Relaxed structures from a DFT study of these cases:
- C on O's site with added H near the interface of amorphous HfO2 on amorphous InGaZnO4
- C on O's site near the interface of amorphous HfO2 on amorphous InGaZnO4

They can include metastable forms and reference structures, such as a clean host or a free molecule. Learned potentials proposed many of the starting structures, and made any amorphous part.

A periodic cell (CGa20HHf40In20O159Zn20, charge +1), relaxed in r2SCAN:
261
Lattice="11 0 0 0 11 0 0 0 26.3517" pbc="T T T"
O 7.906 1.123 0.075
H 9.885 5.577 0.12
O 6.073 8.385 0.114
In 1.879 9.358 0.07
O 4.481 5.69 0.404
O 5.218 0.076 0.472
O 3.466 8.242 0.659
Ga 0.934 4.426 0.772
In 9.61 2.14 0.93
Zn 5.191 2.024 1.028
C 10.523 5.788 0.999
O 10.97 7.18 0.974
O 7.583 9.791 1.539
Zn 6.993 7.494 1.627
O 7.247 5.455 1.722
O 0.725 9.968 1.73
In 4.864 9.56 1.833
In 1.802 0.911 1.9
In 9.634 9.484 1.936
O 0.711 2.763 1.955
Zn 7.272 0.62 2.052
O 2.076 5.218 2.136
In 3.665 6.606 2.079
O 3.59 2.059 2.23
O 6.55 2.397 2.422
Ga 9.084 5.561 2.351
O 8.739 7.529 2.514
O 9.299 0.75 2.642
O 9.146 3.591 2.709
O 5.335 7.718 2.8
O 3.13 10.344 2.815
Zn 3.078 3.721 2.928
Zn 6.276 4.249 2.924
O 1.949 7.685 3.151
O 5.795 10.836 3.41
O 4.58 4.808 3.589
Ga 1.525 9.468 3.569
Zn 4.153 0.861 3.735
Ga 1.265 6.105 3.653
In 0.005 3.586 3.777
Zn 8.03 2.388 3.885
O 10.471 5.763 3.937
O 1.174 0.572 4.034
O 10.413 9.255 3.982
In 10.155 0.315 4.634
O 1.832 4.463 4.571
O 7.647 5.953 4.551
In 9.117 7.588 4.617
In 5.76 7.147 4.766
Ga 6.78 10.354 4.859
O 3.612 6.763 5.017
O 7.258 8.636 5.041
O 6.753 3.236 5.115
O 8.121 0.664 5.221
O 10.261 2.495 5.297
O 3.632 1.818 5.358
O 2.058 9.394 5.426
In 3.726 4.748 5.619
Ga 7.264 4.792 5.926
In 1.979 0.568 6.082
Zn 5.36 2.134 6.088
Ga 3.003 8.004 6.186
O 5.888 0.107 6.305
O 5.652 5.61 6.362
O 9.91 7.519 6.544
O 10.962 10.713 6.515
O 4.761 8.455 6.722
Zn 0.388 8.783 6.835
Ga 10.634 3.042 7.021
Ga 7.711 0.988 7.091
O 8.342 4.875 7.419
O 1.81 7.419 7.439
O 0.07 4.753 7.489
Ga 4.859 10.127 7.488
O 0.995 1.89 7.637
O 3.267 4.445 7.602
Ga 9.754 6.083 7.638
O 6.428 2.231 7.719
O 3.113 10.69 7.697
O 9.166 2.157 7.79
Zn 5.573 6.971 7.76
O 8.439 10.577 8.031
Zn 1.743 5.592 8.131
In 10.375 0.376 8.459
O 7.218 7.252 8.705
In 7.779 3.457 8.945
O 0.58 9.535 8.854
O 5.752 10.401 9.038
Zn 2.034 2.246 9.18
Ga 4.199 4.511 9.294
O 4.505 6.418 9.259
In 7.56 9.184 9.263
Ga 2.365 9.98 9.273
O 10.257 6.679 9.361
Zn 5.498 1.372 9.453
O 3.937 2.652 9.565
O 6.091 4.462 10.026
O 3.652 8.886 9.978
O 2.399 5.378 10.116
Ga 10.889 8.338 10.103
O 2.163 0.448 10.303
O 7.169 1.946 10.29
O 10.084 0.93 10.418
Ga 3.154 7.128 10.543
O 9.019 3.965 10.589
In 6.33 6.581 10.57
O 9.263 9.05 10.61
Ga 9.629 5.686 10.799
O 1.346 2.733 10.958
O 1.406 7.911 11.07
O 6.482 8.76 11.09
Ga 4.912 9.82 11.106
O 5.068 0.644 11.317
In 8.303 0.632 11.371
Zn 0.648 0.616 11.565
In 3.402 1.819 11.588
Ga 1.709 4.388 11.646
O 8.181 6.43 11.633
Zn 6.748 3.32 11.716
O 0.007 5.202 11.907
O 4.543 6.735 11.874
O 3.509 3.905 12.129
In 9.858 3.215 12.44
In 8.581 8.442 12.563
O 0.273 9.945 12.552
O 4.207 9.385 12.775
O 7.927 2.158 12.889
Ga 4.459 5.22 12.887
Ga 1.067 8.33 12.96
O 8.06 10.492 13.036
O 6.188 4.527 13.141
O 10.779 1.552 13.201
O 2.652 0.999 13.333
O 10.397 7.478 13.337
O 2.022 6.693 13.433
Zn 5.517 8.244 13.477
O 1.196 3.912 13.585
Zn 7.765 5.787 13.703
O 7.214 7.619 13.849
O 9.393 4.594 13.973
Zn 10.281 10.709 13.957
Hf 0.233 5.72 14.107
Zn 3.29 10.309 14.155
Hf 1.438 2.116 14.459
Hf 7.427 0.968 14.622
O 4.261 5.517 14.712
O 1.85 8.858 14.729
O 5.66 2.258 15.055
Hf 2.995 7.14 15.255
O 4.714 8.222 15.313
Hf 5.679 4.237 15.383
O 8.976 10.879 15.39
O 0.677 0.316 15.509
O 8.439 2.361 15.708
O 7.35 5.211 15.666
O 6.093 10.837 15.717
O 2.888 2.617 15.836
O 1.652 5.659 15.807
O 0.104 2.796 15.925
O 10.198 6.025 15.884
O 3.359 10.731 16.056
Hf 9.196 4.27 16.173
Hf 4.529 1.267 16.512
Hf 10.01 1.161 16.563
Hf 1.322 9.747 16.707
Hf 5.849 9.048 16.758
O 7.527 8.055 16.915
O 2.405 7.863 17.124
O 10.805 8.278 17.107
O 5.388 4.287 17.315
Hf 0.592 6.426 17.402
Hf 1.772 3.363 17.46
O 10.89 4.354 17.632
O 10.499 10.619 17.822
O 8.314 4.626 17.941
O 5.096 7.421 17.894
O 5.867 1.485 18.023
Hf 6.765 6.125 18.108
Hf 9.051 8.774 18.125
O 9.336 1.992 18.286
O 3.48 2.286 18.25
O 2.265 10.283 18.348
O 2.12 5.16 18.522
O 5.118 9.939 18.51
O 7.971 10.419 18.549
O 1.034 2.006 18.664
Hf 3.565 8.519 18.989
Hf 5.235 3.228 19.122
O 8.123 7.203 19.181
Hf 9.829 3.791 19.276
O 10.598 6.165 19.282
Hf 9.69 0.439 19.634
Hf 6.327 0.27 19.727
Hf 2.567 0.865 19.67
O 5.842 5.314 19.66
O 1.691 7.803 19.678
O 9.992 8.958 19.973
O 6.857 2.529 20.156
Hf 1.387 5.789 20.317
O 4.572 1.291 20.365
O 8.644 4.806 20.504
O 0.525 0.188 20.621
O 4.29 7.624 20.642
O 3.008 9.948 20.613
O 9.708 2.227 20.742
O 0.424 4.069 20.709
O 4.171 3.845 20.752
O 8.124 0.194 20.912
Hf 9.27 6.723 20.88
Hf 0.818 9.134 21.022
O 2.283 2.023 21.378
O 5.993 9.956 21.439
Hf 4.696 5.726 21.514
Hf 7.564 3.569 21.715
O 0.181 7.055 21.709
O 7.928 7.877 21.844
Hf 0.394 2.288 21.854
O 2.575 5.914 21.927
O 6.517 5.237 22.23
Hf 4.194 9.263 22.232
Hf 4.142 2.365 22.29
Hf 7.912 9.823 22.392
O 2.106 8.686 22.594
O 10.069 9.581 22.618
O 4.038 0.258 22.845
O 8.939 5.656 22.811
O 6.184 2.469 22.879
O 5.085 7.442 23.086
O 8.771 2.901 23.216
O 4.168 4.31 23.173
Hf 1.603 6.925 23.37
O 0.614 0.9 23.463
O 0.454 3.465 23.507
Hf 7.235 6.758 23.502
O 8.511 0.204 24.006
O 7.243 8.826 24.115
O 3.272 2.183 24.296
Hf 9.712 4.452 24.276
O 0.08 6.115 24.444
Hf 10.393 10.557 24.365
O 6.127 0.367 24.58
Hf 7.338 2.056 24.57
O 3.928 9.313 24.563
O 2.975 6.348 24.708
O 5.903 5.839 24.827
Hf 4.144 0.308 24.86
O 0.633 8.784 24.868
Hf 1.206 2.17 25.016
Hf 4.023 4.34 25.139
O 8.459 6.494 25.169
Hf 4.623 7.429 25.267
O 8.184 3.741 25.497
Hf 10.117 7.491 25.582
O 5.553 3.06 25.764
Hf 7.235 10.069 25.796
O 10.704 3.401 25.917
O 9.307 9.378 25.933
O 10.867 0.863 25.964
O 2.273 3.736 26.037
O 2.422 0.43 26.145
Zn 6.815 4.89 26.271

A periodic cell (CGa20HHf40In20O159Zn20, charge +1), relaxed in r2SCAN:
261
Lattice="11 0 0 0 11 0 0 0 26.3517" pbc="T T T"
O 7.89 1.054 0.081
O 6.068 8.356 0.111
In 1.911 9.345 0.086
O 4.413 5.653 0.427
O 5.214 0.045 0.465
Ga 0.92 4.393 0.744
C 10.6 5.847 0.721
O 3.464 8.18 0.692
In 9.556 2.179 0.896
Zn 5.166 1.986 1.001
H 9.599 5.602 1.103
O 0.02 7.223 1.173
Zn 6.983 7.51 1.627
O 7.575 9.743 1.56
O 0.726 10.014 1.712
In 1.781 0.965 1.847
O 7.081 5.42 1.803
In 4.847 9.526 1.819
In 9.635 9.554 1.877
Zn 7.247 0.58 2.045
O 0.654 2.789 1.952
O 3.584 2.096 2.189
O 1.932 5.261 2.204
In 3.679 6.52 2.191
O 6.564 2.364 2.377
O 8.707 7.458 2.539
O 9.264 0.824 2.625
O 3.151 10.409 2.746
O 9.143 3.693 2.787
Ga 0.758 6.627 2.81
O 5.34 7.718 2.824
Zn 6.066 4.105 2.916
Ga 8.661 5.532 2.862
Zn 2.942 3.667 3.017
O 2.015 7.835 3.122
O 5.8 10.814 3.405
O 4.468 4.848 3.548
Ga 1.59 9.595 3.562
Zn 4.163 0.873 3.683
In 0.085 3.757 3.798
O 10.456 5.872 3.841
Zn 8.068 2.394 3.875
O 10.351 9.315 3.928
O 1.188 0.558 4.003
In 10.17 0.393 4.607
O 7.76 5.935 4.56
O 1.948 3.887 4.69
In 9.114 7.739 4.661
In 5.712 7.213 4.803
Ga 6.782 10.382 4.862
O 6.704 3.268 5.035
O 3.598 6.804 4.998
O 7.236 8.65 5.074
O 8.129 0.68 5.213
O 10.213 2.571 5.235
O 3.706 1.666 5.372
O 2.064 9.44 5.425
In 3.593 4.805 5.601
Ga 7.241 4.773 5.921
In 1.994 0.606 6.081
Zn 5.37 2.137 6.087
Ga 2.97 8.025 6.17
O 5.944 0.1 6.346
O 5.658 5.653 6.3
O 10.959 10.752 6.493
O 9.901 7.568 6.567
O 4.747 8.467 6.714
Zn 0.395 8.826 6.854
Ga 10.645 3.062 6.964
Ga 7.719 0.991 7.093
O 0.065 4.781 7.448
O 8.327 4.895 7.402
O 1.804 7.452 7.449
Ga 4.855 10.138 7.492
O 0.997 1.918 7.623
O 3.274 4.503 7.613
Ga 9.746 6.103 7.626
O 6.452 2.272 7.692
O 3.114 10.701 7.709
O 9.181 2.178 7.767
Zn 5.562 6.974 7.757
O 8.456 10.595 8.043
Zn 1.727 5.621 8.147
In 10.386 0.414 8.454
O 7.213 7.268 8.692
In 7.797 3.47 8.941
O 0.576 9.564 8.853
O 5.75 10.419 9.044
Zn 2.029 2.269 9.175
Ga 4.201 4.531 9.299
O 4.514 6.439 9.269
In 7.561 9.198 9.259
Ga 2.367 9.995 9.28
Zn 5.497 1.392 9.449
O 10.263 6.689 9.351
O 3.937 2.668 9.553
O 6.098 4.475 10.021
O 3.653 8.905 9.991
O 2.399 5.403 10.121
Ga 10.887 8.355 10.097
O 2.156 0.469 10.301
O 7.175 1.955 10.274
O 10.084 0.952 10.419
O 9.031 3.978 10.579
In 6.335 6.596 10.569
Ga 3.157 7.149 10.553
O 9.261 9.059 10.609
Ga 9.635 5.7 10.796
O 1.346 2.757 10.952
O 1.402 7.93 11.066
O 6.485 8.773 11.085
Ga 4.92 9.841 11.109
O 5.068 0.667 11.315
In 8.303 0.64 11.367
Zn 0.645 0.624 11.567
In 3.397 1.834 11.585
Ga 1.712 4.407 11.649
O 8.185 6.442 11.627
Zn 6.747 3.327 11.71
O 0.009 5.217 11.907
O 4.548 6.75 11.881
O 3.514 3.92 12.12
In 9.862 3.221 12.433
O 0.265 9.952 12.549
In 8.583 8.454 12.564
O 4.221 9.407 12.78
O 7.929 2.167 12.881
Ga 4.464 5.231 12.888
Ga 1.064 8.34 12.96
O 8.047 10.501 13.031
O 6.189 4.531 13.138
O 10.783 1.561 13.2
O 2.649 1.009 13.33
O 10.396 7.488 13.342
O 2.022 6.702 13.427
Zn 5.521 8.255 13.482
O 1.199 3.921 13.584
Zn 7.764 5.79 13.7
O 7.216 7.623 13.845
O 9.396 4.599 13.967
Zn 10.293 10.719 13.963
Hf 0.231 5.728 14.107
Zn 3.293 10.323 14.159
Hf 1.441 2.127 14.463
Hf 7.427 0.97 14.62
O 4.26 5.522 14.713
O 1.853 8.868 14.726
O 5.661 2.259 15.059
Hf 2.994 7.147 15.253
O 4.716 8.227 15.316
Hf 5.675 4.238 15.387
O 8.978 10.882 15.385
O 0.679 0.319 15.51
O 8.441 2.36 15.71
O 7.348 5.209 15.655
O 6.101 10.84 15.725
O 2.891 2.622 15.842
O 1.648 5.669 15.801
O 0.105 2.795 15.927
O 10.196 6.026 15.885
O 3.363 10.738 16.061
Hf 9.193 4.272 16.168
Hf 4.537 1.27 16.524
Hf 10.008 1.161 16.568
Hf 1.318 9.747 16.71
Hf 5.85 9.05 16.765
O 7.524 8.05 16.922
O 2.404 7.867 17.121
O 10.804 8.277 17.109
O 5.395 4.28 17.321
Hf 0.59 6.424 17.402
Hf 1.771 3.357 17.469
O 10.885 4.347 17.635
O 10.496 10.617 17.819
O 8.308 4.622 17.93
O 5.093 7.42 17.898
O 5.876 1.482 18.039
Hf 6.76 6.123 18.118
Hf 9.049 8.77 18.129
O 9.331 1.977 18.298
O 3.484 2.28 18.259
O 2.26 10.279 18.351
O 2.114 5.16 18.52
O 5.117 9.938 18.517
O 7.966 10.414 18.554
O 1.034 2 18.668
Hf 3.56 8.516 18.992
Hf 5.248 3.222 19.136
O 8.121 7.202 19.193
Hf 9.819 3.771 19.273
O 10.585 6.166 19.277
Hf 9.685 0.421 19.647
Hf 6.329 0.26 19.744
Hf 2.571 0.858 19.676
O 5.827 5.316 19.664
O 1.687 7.797 19.673
O 9.985 8.995 19.969
O 6.858 2.531 20.189
Hf 1.371 5.781 20.316
O 4.576 1.279 20.375
O 8.613 4.785 20.473
O 0.526 0.188 20.625
O 3.018 9.94 20.609
O 0.412 4.057 20.703
O 4.288 7.622 20.65
O 9.69 2.219 20.77
O 4.163 3.832 20.755
O 8.125 0.172 20.93
Hf 9.259 6.678 20.882
Hf 0.808 9.13 21.017
O 2.283 2.012 21.384
Hf 4.678 5.713 21.514
O 6.002 9.928 21.451
O 0.171 7.052 21.687
Hf 7.586 3.567 21.758
Hf 0.392 2.27 21.86
O 2.567 5.913 21.918
O 7.939 7.835 21.864
O 6.485 5.211 22.241
Hf 4.197 9.238 22.229
Hf 4.145 2.353 22.294
Hf 7.929 9.788 22.404
O 2.099 8.695 22.587
O 10.085 9.552 22.624
O 4.037 0.229 22.844
O 8.889 5.549 22.787
O 6.18 2.451 22.895
O 5.078 7.412 23.108
O 4.151 4.296 23.178
O 8.735 2.882 23.303
Hf 1.602 6.935 23.361
O 0.603 0.857 23.464
O 0.428 3.434 23.512
Hf 7.216 6.715 23.508
O 8.52 0.13 24.041
O 7.267 8.77 24.125
O 3.269 2.16 24.291
Hf 9.685 4.443 24.341
O 0.035 6.113 24.313
Hf 10.409 10.488 24.393
O 6.131 0.313 24.566
Hf 7.308 2.021 24.603
O 3.906 9.281 24.594
O 2.95 6.314 24.707
Hf 4.143 0.277 24.851
O 5.9 5.804 24.875
O 0.659 8.712 24.915
Hf 1.194 2.134 24.998
Hf 4.009 4.309 25.145
O 8.483 6.383 25.145
Hf 4.592 7.383 25.305
O 8.205 3.657 25.639
Hf 10.139 7.348 25.607
O 5.553 3.02 25.745
Hf 7.252 10.023 25.789
O 10.715 3.384 25.912
O 10.843 0.851 25.963
O 2.272 3.693 26.048
O 9.32 9.305 25.988
O 2.414 0.424 26.123
Zn 6.817 4.846 26.316

A periodic cell (CGa20HHf40In20O159Zn20, charge +1), relaxed in r2SCAN:
261
Lattice="11 0 0 0 11 0 0 0 26.3517" pbc="T T T"
O 7.901 0.929 0.058
O 6.112 8.276 0.116
In 1.902 9.31 0.11
O 5.195 0.002 0.442
O 4.488 5.58 0.41
H 7.32 3.118 0.677
Ga 0.876 4.42 0.705
O 3.5 8.168 0.673
In 9.586 2.132 0.927
C 10.521 5.835 0.856
Zn 5.089 1.942 1.028
O 0.196 7.258 1.122
O 7.523 9.762 1.612
O 0.731 10.025 1.723
O 7.233 5.556 1.832
Zn 7.03 7.631 1.788
In 4.837 9.546 1.847
In 1.771 0.952 1.852
O 0.657 2.779 1.874
In 9.63 9.571 1.925
Zn 7.249 0.647 2.07
O 6.629 2.513 2.107
O 1.993 5.25 2.144
O 3.556 2.083 2.207
Ga 9.095 5.583 2.216
In 3.754 6.501 2.172
O 8.841 7.573 2.483
O 9.272 0.783 2.642
O 9.214 3.667 2.693
Ga 0.839 6.619 2.79
O 3.144 10.409 2.773
O 5.339 7.762 2.858
Zn 3.021 3.709 2.991
Zn 6.278 4.211 2.968
O 2.085 7.831 3.13
O 5.806 10.943 3.398
O 4.561 4.843 3.524
Ga 1.57 9.571 3.583
Zn 4.108 0.877 3.726
In 0.127 3.773 3.758
O 10.507 5.888 3.817
O 1.195 0.585 4.025
Zn 8.277 2.487 3.988
O 10.436 9.289 3.971
In 10.189 0.343 4.634
O 1.984 3.902 4.648
O 7.639 6.042 4.644
In 9.128 7.623 4.611
In 5.772 7.197 4.838
Ga 6.805 10.417 4.825
O 6.77 3.28 4.977
O 3.653 6.783 5.011
O 7.279 8.701 4.982
O 8.162 0.701 5.223
O 10.184 2.608 5.193
O 3.718 1.705 5.404
O 2.094 9.445 5.434
In 3.624 4.783 5.611
Ga 7.235 4.8 5.928
In 2.011 0.61 6.095
Zn 5.421 2.145 6.051
Ga 2.995 8.014 6.155
O 5.963 0.101 6.331
O 5.605 5.549 6.386
O 9.902 7.559 6.55
O 10.983 10.75 6.515
O 4.773 8.457 6.718
Zn 0.397 8.809 6.832
Ga 10.633 3.069 6.944
Ga 7.731 0.977 7.1
O 0.063 4.782 7.432
O 8.336 4.881 7.408
O 1.819 7.452 7.435
Ga 4.876 10.137 7.477
O 0.996 1.934 7.604
O 3.233 4.477 7.627
Ga 9.745 6.103 7.614
O 6.469 2.273 7.676
O 3.137 10.707 7.711
O 9.193 2.17 7.761
Zn 5.552 6.946 7.761
Zn 1.72 5.626 8.136
O 8.47 10.591 8.057
In 10.399 0.415 8.464
O 7.204 7.26 8.694
In 7.797 3.466 8.935
O 0.584 9.555 8.853
O 5.761 10.417 9.036
Zn 2.029 2.289 9.159
Ga 4.192 4.525 9.289
O 4.506 6.43 9.281
O 10.264 6.682 9.347
In 7.565 9.188 9.257
Ga 2.375 9.994 9.27
Zn 5.498 1.387 9.441
O 3.941 2.662 9.554
O 6.096 4.468 10.026
O 3.653 8.9 9.992
O 2.388 5.407 10.131
Ga 10.891 8.347 10.089
O 2.148 0.47 10.288
O 7.176 1.948 10.27
O 10.083 0.951 10.428
O 9.021 3.973 10.586
In 6.333 6.589 10.569
Ga 3.152 7.145 10.557
O 9.266 9.051 10.61
Ga 9.632 5.695 10.79
O 1.345 2.756 10.945
O 1.398 7.926 11.076
O 6.489 8.775 11.09
Ga 4.919 9.838 11.105
O 5.067 0.663 11.31
In 8.298 0.637 11.369
Zn 0.646 0.615 11.567
In 3.392 1.827 11.574
Ga 1.707 4.405 11.648
O 8.184 6.437 11.627
Zn 6.751 3.329 11.703
O 10.998 5.21 11.912
O 4.548 6.749 11.892
O 3.51 3.911 12.123
In 9.86 3.221 12.435
In 8.58 8.449 12.561
O 0.272 9.958 12.569
O 4.213 9.405 12.773
O 7.926 2.166 12.888
Ga 4.465 5.22 12.883
Ga 1.057 8.338 12.964
O 6.194 4.53 13.143
O 8.092 10.505 13.05
O 10.78 1.561 13.204
O 2.65 1.005 13.329
O 10.391 7.485 13.35
O 2.011 6.699 13.437
Zn 5.506 8.233 13.461
O 1.197 3.92 13.582
Zn 7.766 5.793 13.7
O 7.209 7.622 13.84
O 9.388 4.595 13.98
Zn 10.269 10.725 13.963
Hf 0.224 5.724 14.111
Zn 3.293 10.317 14.157
Hf 1.437 2.123 14.455
Hf 7.444 0.981 14.636
O 4.254 5.512 14.71
O 1.849 8.863 14.735
O 5.676 2.267 15.054
Hf 2.988 7.13 15.253
O 4.703 8.217 15.298
Hf 5.68 4.245 15.38
O 8.991 10.9 15.419
O 0.679 0.324 15.535
O 8.45 2.367 15.744
O 7.345 5.228 15.674
O 6.104 10.846 15.714
O 2.891 2.623 15.83
O 1.643 5.649 15.814
O 0.111 2.806 15.924
O 10.197 6.033 15.894
O 3.382 10.728 16.063
Hf 9.192 4.284 16.181
Hf 4.536 1.28 16.505
Hf 10.028 1.176 16.602
Hf 5.817 9.062 16.745
Hf 1.308 9.728 16.699
O 7.51 8.104 16.9
O 2.397 7.849 17.12
O 10.8 8.275 17.119
O 5.388 4.278 17.314
Hf 0.594 6.418 17.417
Hf 1.761 3.359 17.451
O 10.871 4.344 17.642
O 8.299 4.63 17.947
O 5.082 7.416 17.883
O 10.457 10.611 17.856
O 5.862 1.475 18.027
Hf 6.742 6.125 18.105
Hf 9.036 8.787 18.111
O 3.481 2.29 18.243
O 9.342 2.004 18.348
O 2.244 10.246 18.343
O 2.11 5.155 18.523
O 5.104 9.928 18.521
O 1.04 1.949 18.601
O 7.961 10.432 18.59
Hf 3.552 8.497 18.992
Hf 5.233 3.222 19.122
O 8.119 7.198 19.147
Hf 9.788 3.83 19.302
O 10.586 6.122 19.3
Hf 2.575 0.846 19.625
Hf 6.301 0.25 19.748
Hf 9.625 0.448 19.661
O 5.817 5.318 19.656
O 1.675 7.776 19.668
O 9.971 8.901 19.98
O 6.843 2.51 20.166
Hf 1.387 5.763 20.336
O 4.558 1.273 20.35
O 8.591 4.809 20.53
O 0.46 0.199 20.626
O 4.278 7.606 20.645
O 2.994 9.935 20.603
O 4.149 3.836 20.745
O 0.439 4.014 20.666
O 9.591 2.276 20.875
Hf 9.268 6.747 20.86
O 8.099 0.174 20.959
Hf 0.795 9.123 21.01
O 2.277 1.981 21.32
Hf 4.701 5.704 21.515
O 5.98 9.93 21.452
O 0.205 7.049 21.703
Hf 0.397 2.224 21.811
Hf 7.582 3.477 21.758
O 7.866 7.846 21.809
O 2.585 5.919 21.939
O 6.527 5.16 22.228
Hf 4.188 9.252 22.235
Hf 4.115 2.337 22.269
Hf 7.896 9.784 22.425
O 2.087 8.73 22.597
O 10.072 9.524 22.615
O 4.034 0.234 22.837
O 6.155 2.347 22.836
O 9.011 5.705 22.761
O 5.107 7.423 23.086
O 4.175 4.275 23.179
O 0.522 0.869 23.447
O 0.4 3.452 23.433
Hf 1.623 6.975 23.375
Hf 7.261 6.685 23.464
O 8.524 3.079 23.581
O 8.523 0.112 24.018
O 3.096 2.124 24.169
Hf 9.827 4.531 24.237
O 7.378 8.671 24.159
O 0.102 6.145 24.404
Hf 10.383 10.456 24.393
O 6.138 0.161 24.51
O 3.928 9.296 24.575
Hf 7.146 1.942 24.678
O 2.983 6.322 24.704
Hf 4.133 0.333 24.849
O 5.9 5.786 24.806
O 0.631 8.696 24.943
Hf 1.144 2.119 24.98
Hf 3.994 4.299 25.136
O 8.504 6.154 25.17
Hf 4.62 7.412 25.27
O 5.284 2.65 25.556
Hf 10.111 7.312 25.716
O 10.569 3.406 25.843
Hf 7.245 9.956 25.825
O 10.827 0.835 25.963
O 2.196 3.725 25.959
O 9.304 9.254 26.037
O 2.401 0.42 26.11
O 7.781 3.442 26.2
Zn 6.93 5.261 26.319
